Simulation summary

Within transition-state theory on HSE06-D3(BJ)//r2SCAN+rVV10, tricarbonyl(cycloheptatriene)molybdenum adsorbed on a full inhibitor layer of (dimethylamino)trimethylsilane (bound by SiMe3(NMe2) + H* → SiC3H9* + C2H7N; 2.7 per nm²) on amorphous Al2O3 surface bearing 7.2 OH groups per nm² (surface cell area 1.11 nm²) (remark: not checked against measurements; one patch of a glass that a learned potential made; the slab has a lower form; with estimated vibrations) is found to have an Arrhenius parameter E_a of molecular desorption at 250 °C of 0.75 eV, a log10 k_des (k_des in s⁻¹) for desorption of the intact molecule at 150 °C of 8.9, a log10 k_des (k_des in s⁻¹) for desorption of the intact molecule at 250 °C of 10.7 and a log10 k_des (k_des in s⁻¹) for desorption of the intact molecule at 350 °C of 11.8.
Interstitial N in wurtzite GaN (P63mc) (charge +2, spin 1/2, about C1 symmetry, nucleus: Ga with 4 N at 1.87 to 2.12 Å, 2.12 Å from the atom with the most spin) was studied in DD-PBE0 on HSE06 geometries, where its C_Q(⁶⁹Ga) equals 89.4 MHz and its ∫(ρ↑ − ρ↓) dV over the atom's Voronoi cell equals 0.002 electrons.
An O atom (bonded to 3 Al at 1.84 to 2.14 Å and 1 In at 2.32 Å; 1.1 Å into the amorphous Al2O3 from the interface) in a stack of a-Al2O3 on bixbyite-type In2O3(001) was studied in r2SCAN ΔSCF on HSE06 geometries (remark: atoms' shifts narrowly missed their lab check; one small model of the interface; includes this model's interface dipole), where its core-level O 1s binding-energy shift (relative to the mean line inside the bixbyite In2O3) equals 0.53 eV.
An O monovacancy complexed with C on the O site (V(O)–C(O)) in polar orthorhombic hafnium oxide (Pca2_1, orthorhombic) (charge-state-specific ground-state geometry) was studied in r2SCAN (remark: its two charges lie on unlike sites or axes; not checked against measurements), where its transition level ε(2-/4-) measured from the VBM equals 4.78 eV, its pressure coefficient of the (-2/-4) charge transition level with respect to the valence band edge equals 18 meV/GPa and its pressure coefficient of E_C − ε(-2/-4) equals -7 meV/GPa.
A free-standing (110) slab, 0.67 nm thick, of tungsten (Im-3m, cubic) (thickness: 3 atomic layers, top-side adsorbate: ordered O at 7 atoms/nm², temperature: 300 K, transport direction: [1-1-1]) was studied in PBEsol on rescaled r2SCAN geometries (remark: not checked against measurements), where its Sharvin conductance per unit width equals 8.34 G₀/nm, its ballistic conductance per unit area equals 0.965 ×10¹⁵ S/m², its bulk-normalized ballistic conductance per area equals 1.01, its (σ/τ)/(σ/τ)_bulk at equal constant τ equals 0.573 and its ballistic conductance normalised by that of the bare film for the same transport direction equals 0.649.
Within r2SCAN, Ru on the Li site (Ru(Li)) in ferroelectric lithium tantalate (R3c, rhombohedral) is found to have a net atomic charge of Ru from Bader analysis, defect charge state +5 of 2.26 e, a net atomic charge of Ru from Bader analysis, defect charge state +4 of 2.14 e, a net atomic charge of Ru from Bader analysis, defect charge state +3 of 1.88 e, a net atomic charge of Ru from Bader analysis, defect charge state +2 of 1.54 e, a net atomic charge of Ru from Bader analysis, defect charge state +1 of 1.18 e and a net atomic charge of Ru from Bader analysis, defect charge state -1 of 0.54 e.
Within r2SCAN+rVV10, the reaction NH3(g) → NH2* + H* (dissociative adsorption) at two bonded surface atoms (bare Si and bare Si) on otherwise H-covered Si(110) (1.25 nm² cell) is found to have a difference in zero-point energy between the transition state and the adsorbed state of -0.20 eV, a ΔE_ZPE of the TS with respect to the separated reactants of -0.05 eV, a change in zero-point energy on adsorption, before reaction of 0.15 eV and a zero-point correction to ΔE_rxn, from the separated reactants to the product of -0.01 eV.
Within rev-vdW-DF2, the reaction cyclo[C(CHC)CHCHCHCH]* → CHCHCHC(CH)CHC* on Ru(0001) precovered with 2.0 CN per nm² (1.02 nm² cell) (remark: this method missed its lab check on clean surfaces' barriers) is found to have a forward activation barrier from the adsorbed reactant of 0.99 eV, a reverse activation barrier from the adsorbed product of 0.51 eV and a transition-state energy relative to that on the clean surface, both referenced to the gas phase of 0.01 eV.
The etch step (*O)3SiF + H(g) → (*O)2SiHF + *O• (H• breaking the Si-O back bond, from the Si side) on α-cristobalite SiO2(101) surface with a coverage of 4.9 F/nm² (cell area 1.63 nm²) was studied in HSE06-D3(BJ)//r2SCAN+rVV10 with a CCSD(T) cluster correction (remark: not checked against measurements), where its E_ads of the reactant (negative if bound) equals -0.01 eV and its reaction energy from separated reactants to product equals 2.01 eV.
Within PBE0-D3(BJ)//ωB97X-D3(BJ), the gas-phase ion-pair formation e⁻ + RhCp(PH3) → Rh(PH3)⁺ + Cp⁻ + e⁻ (remark: not checked against measurements; a ground state's spin is unsure) is found to have a thermochemical reaction threshold ΔE(0 K) of 7.95 eV.
Within DD-RSH-CAM, Ce on Ti's site in anatase TiO2 (I41/amd) (remark: a further charge may be stable; not checked against measurements) is found to have a lowest stable charge state q of 0.00 e.
a single Cu adatom at a B step (with a triangular microfacet), with Ru in every second site of its edge, of Cu(111) was studied in transition-state theory on PBEsol (remark: the same calculation in r2SCAN+rVV10 missed its lab check on barriers; the added element's arrangement is assumed), where its downhill hop rate across the step edge, per path, 25 °C equals 780000 s⁻¹, its downhill hop rate across the step edge, per path, 100 °C equals 1.5e+07 s⁻¹, its downhill hop rate across the step edge, per path, 250 °C equals 4.6e+08 s⁻¹ and its downhill hop rate across the step edge, per path, 400 °C equals 3e+09 s⁻¹.
Al0.75Sc0.25N, layered hexagonal, buckling suppressed by constraint, La dopant on 8.33% of cation sites (Al32Sc12La4N48 SQS supercell, one configuration, coherent with wurtzite (0001) at 0% biaxial strain) was studied in HSE06 on r2SCAN+rVV10 geometries (remark: not checked against measurements), where its energy of the highest occupied state measured from the wurtzite film's, with the anions as the common reference equals 0.75 eV and its bottom of the conduction band relative to that in the wurtzite film after aligning at the anion sites equals -0.48 eV.
Within r2SCAN+rVV10 with HSE06 band edges, Cr on the Ga site (Cr(Ga)) in gallium antimonide (remark: an unsure finite-size correction; spin-orbit coupling matters here, and is left out; less sure for a partly filled d or f shell; this method missed its lab check) is found to have a transition level ε(0/1-) measured from the VBM of 0.46 eV and a transition level ε(0/1-) measured down from the CBM of 0.42 eV.
Within HSE06 on r2SCAN geometries, a Zn atom (with a share of the trapped electrons; neighbours O at 1.90 and 1.94 Å; nearest metal In at 2.61 Å; 2.83 Å from the defect) at an O vacancy holding one H (charge -1; as H on metal; the missing O was bonded to 1 Ga and 2 Zn; nearest metals Ga at 1.6 Å, Zn at 2.4 Å, Zn at 2.8 Å, Zn at 3.3 Å and Ga at 3.3 Å) in low-density a-InGaZnO4 model with ρ = 5.53 g·cm⁻³ (remark: such values missed their lab check; a learned potential made the glass; metals trap two of the electrons, and in HSE06 such forms are almost never as stable as charge +1) is found to have a ⁶⁷Zn C_Q of 45.6 MHz and an EFG tensor asymmetry of 0.40.
Within LAK on r2SCAN geometries, an O atom (bonded to 3 In and 1 Zn; to 3 In without the defect; 3.74 Å from the defect) at an O vacancy holding two H (charge 0; as two H on metals; the missing O was bonded to 1 In, 1 Ga and 2 Zn; nearest metals In at 1.9 Å, Ga at 2.0 Å, Zn at 2.1 Å, Zn at 2.2 Å and Zn at 3.6 Å) in a-In–Ga–Zn–O with cation ratio In:Ga:Zn = 2:1:1 (remark: such values missed their lab check; a learned potential made the glass) is found to have an electric quadrupole coupling constant C_Q of the O-17 nucleus of 3.78 MHz.
a 180° domain wall lying on (10-10) in R3c LiNbO3 (the X wall) was studied in r2SCAN+rVV10 (remark: not checked against measurements; the cell's two walls differ), where its domain wall energy equals 195.4 mJ/m², its activation energy per unit area for moving the entire domain wall one step equals 23.0 mJ/m² and its activationless field for motion of the whole domain wall at 0 K equals 3.5 MV/cm.
Within r2SCAN ΔSCF on HSE06 geometries, a Si atom (bonded to 3 O at 1.61 to 1.72 Å; 1.4 Å from the defect's centre; 6.5 Å into the amorphous SiO2 from the interface) at an O vacancy (charge 0; 5.9 Å into the amorphous SiO2 from the interface) in a stack of amorphous Al2O3 film on amorphous SiO2 (remark: atoms' shifts narrowly missed their lab check; one small model of the interface; the frozen core made Si's shifts 12% too large in test molecules) is found to have a change in the same atom's Si 2p binding energy on introducing the defect of -0.97 eV.
An O atom (neighbours Zn at 1.94 Å (which has 4 O), Zn at 1.97 Å (5 O), Zn at 2.02 Å (4 O), In at 2.13 Å (4 O); 3.2 Å from the defect) at an O vacancy (charge +1; the missing O was bonded to 1 In, 1 Ga and 1 Zn; nearest metals In at 2.1 Å, Ga at 2.2 Å, Zn at 2.4 Å, Zn at 3.2 Å and Ga at 3.2 Å) in a-In–Ga–Zn–O with cation ratio In:Ga:Zn = 1:3:6 was studied in HSE06 on r2SCAN geometries (remark: not checked against measurements; a learned potential made the glass; it may ionize in a larger cell; this form is never the stable one in HSE06), where its Fermi contact coupling A_iso of ¹⁷O equals -53.1 MHz, its smallest-magnitude ¹⁷O A-tensor principal component equals -45.7 MHz, its principal ¹⁷O hyperfine coupling constant of intermediate magnitude equals -45.9 MHz and its ¹⁷O hyperfine principal value (largest in magnitude) equals -67.8 MHz.
the aqueous cleavage of the In-N bond of [In(OH)3-NH2]⁻ (a cluster model of InN in an alkali) by OH⁻ (3 further explicit waters, etchant at 1 mol/L, hydrolysis) was studied in r2SCAN-D4/SMD//B3LYP-D4 (remark: this method missed its lab check; continuum solvation is poor at so high a charge; includes the metal's uptake of water; the metal may hold too few waters), where its Gibbs free energy of the reactant complex relative to the separated reactants at 25 °C equals -43.4 kJ mol⁻¹, its relative Gibbs free energy of the In–N cleavage TS at 25 °C (separated reactants = 0) equals -20.2 kJ mol⁻¹ and its relative Gibbs energy of the post-reaction complex (25 °C, separated reactants as zero) equals -33.7 kJ mol⁻¹.
Zr on the Te site (Zr(Te)) in α-tellurium dioxide (P4_12_12, tetragonal) was studied in DD-RSH-CAM (remark: this charge state isn't settled), where its Zr–O nearest-neighbour bond length for charge -2 equals 1.99 Å and its zirconium displacement from the lattice site in the -2 charge state equals 0.23 Å.
Within r2SCAN with a full core hole, an O atom (neighbours Ga at 1.85 Å (which has 4 O), Ga at 1.97 Å (5 O), In at 2.10 Å (5 O)) in a-In–Ga–Zn–O with cation ratio In:Ga:Zn = 1:2:1 (quenched, defect-free, sample ID 2, 1 eV broadening applied, energy calibrant: measured ZnO peak) (remark: not checked against measurements; a learned potential made the glass) is found to have an oxygen K-edge photoabsorption cross section at peak 1 of 2 of 0.90 Mb and a σ_peak (O K-edge, 2nd of 2 peaks) of 1.12 Mb.
A free-standing (110) slab, 0.41 nm thick, of iridium (Fm-3m, cubic) (3 atomic layers thick, [001] transport direction, T = 300 K) was studied in PBEsol + non-self-consistent spin-orbit coupling on rescaled r2SCAN geometries (remark: not checked against measurements), where its ballistic electrical conductance per unit width with a rigid -0.2 eV shift of the Fermi level equals 5.12 G₀/nm, its ballistic electrical conductance per unit width with a rigid -0.1 eV shift of the Fermi level equals 5.65 G₀/nm, its ballistic electrical conductance per unit width with a rigid +0.1 eV shift of the Fermi level equals 6.87 G₀/nm and its ballistic electrical conductance per unit width with a rigid +0.2 eV shift of the Fermi level equals 7.19 G₀/nm.
Within ωB97M-V//ωB97X-D3(BJ), gaseous SnMe3(CH2SiMe3) (name: trimethyl(trimethylsilylmethyl)tin) (remark: not checked against measurements) is found to have a first vertical ionization energy of 9.09 eV and an adiabatic ionisation energy of 8.28 eV.